[r2SCAN+SOC] Mo2Nb3Ru (space group Cmmm, no. 65), (010) surface, 13.5 Å film (remark: doubtful: it includes the strain energy of another functional's geometry): surface energy σ = 2.66 J/m2
[PBEsol] IrNiSr2 (space group R3m, no. 160), neutral Sr interstitial, 28-atom cell, from the pure elements: defect formation enthalpy ΔHf = 1.76 eV
[HISS] Ge2Si5Sn7 (space group Imm2, no. 44), Al substitutional on Sn (site 6 of 7), 1 in 14: electronic DOS in a window of about ±0.4 eV centered on the Fermi energy = 0.099 states/eV per atom
[PBEsol+DMFT] Al3Cu2Ni2 (space group R3m, no. 160), (11-20) surface, 5.4 Å film: largest screened d-shell local moment in the paramagnetic phase = 0.253 μB, highest instantaneous on-site magnetic moment of the d electrons = 0.979 μB, mass enhancement m*/m = 1.396